HSE predicts that Zn2Ru5Se10S2 (Pca21) has a calculated min. direct gap of 1.23 eV. r²SCAN predicts that BaV2O4 (P21/m) has an E_f of -2.77 eV/atom.